DFT results

Calculations on Ba1 Ge1 Si1 (P3m1) with DD-RSH-CAM with spin-orbit coupling yield a calculated Eg^dir − Eg (DD-RSH-CAM) of 0.13 eV.
With r2SCAN+rVV10, we obtain for Al2 Ga1 Zn1 (R3m) an E_f of 0.06 eV atom⁻¹.
With r2SCAN+rVV10, we obtain for a Cs1 S6 Sn4 Tl3(22-1) slab (P-1) (remark: perhaps lowered by a distortion) a surface energy of 0.32 J/m².
With r2SCAN+rVV10, we obtain for Rh2Si3Se3 (R-3) a net spin moment of 0.00 μB per atom.